With DFT (r2SCAN), we obtain for Na2ZnSi2O6 (space group C2/c) a CBM effective mass of 0.48 m₀.
With DFT (r2SCAN), we obtain for MoBa2O5 (space group Pna2_1, #33) a CBM effective mass of 4.50 m₀.
With r2SCAN+rVV10, we obtain for Ga2Te3 (space group Imm2) a CBM effective mass of 0.26 m₀. As measured, Ga2Te3 (α, cubic, F-43m) has an electron mass of 0.39 m_e.
Calculations on C10H14O2 (space group P2_1/c, #14) with r2SCAN+rVV10 yield a CBM effective mass of 2.20 m₀.
Calculations on RhPbKO4 (space group Imma, #74) with DFT (r2SCAN) yield a CBM effective mass of 0.64 m₀.
With DFT (r2SCAN), we obtain for PdCu3Rb2F12 (space group R-3m, #166) a CBM effective mass of 8.20 m₀.
Calculations on Al2PbSb2O7 (space group R32, #155) with DFT (r2SCAN) yield a CBM effective mass of 0.90 m₀.
With r2SCAN+rVV10, we obtain for InLiRb2P2 (space group Ibam, #72) a CBM effective mass of 0.23 m₀.